[PW6B95-D3(BJ)//ωB97X-D3(BJ)] metathesis reaction HfCl4 + BBr3 → HfBrCl3 + BBr2Cl in the gas phase (remark: not checked against measurements): singlet TS enthalpy at 298 K with respect to the isolated reactants (step 2 of 2) = -4.3 kJ/mol